Simulation summary

According to r2SCAN+rVV10, C<sub>6</sub>H<sub>6</sub>ClN<sub>5</sub> (space group P2<sub>1</sub>) has an E(VB) − E(VB−1) of 0.00 eV.